Computed values

PBEsol on HSE06 geometries run on monoclinic zirconium dioxide, magnesium at the zirconium position paired with tantalum at the zirconium position, defect charge -2, electron spin 1/2, point symmetry ~C1 finished: total spin population on the Mg atoms = 0.00 electrons, total spin population on the O atoms = 0.28 electrons, total spin population on the Ta atoms = 0.46 electrons, total spin population on the Zr atoms = 0.26 electrons
DD-PBE0 on HSE06 geometries run on rock-salt magnesium oxide, niobium at the magnesium position, q = 0, S = 3/2, near-Oh symmetry finished: total spin population on the Mg atoms = 0.15 electrons, total spin population on the Nb atoms = 2.22 electrons, total spin population on the O atoms = 0.64 electrons